DFT results

Task: estimate the r2SCAN meta-GGA result for Co substituting for Ru at the Σ5 (310)[001] symmetric tilt grain boundary in CsCl-type RuAl (substituting on the most compressed Ru site, one solute atom per 0.84 nm²) (remark: not checked against measurements).
Answer: segregation energy from a substitutional site in bulk RuAl (negative if bound) 0.03 eV

Q: What does PBEsol on r²SCAN geometries give for Al_C at the ESF on the (111) plane in SiC (F-43m) (charge state -1) (remark: not checked against measurements)?
A: The segregation energy (on the site nearest the fault plane, negative if bound, from the side of the polar fault on which the guest's energy is lower) is 0.168 eV and the segregation energy (on the lowest site near the fault, negative if bound, from the side of the polar fault on which the guest's energy is lower) is 0.003 eV.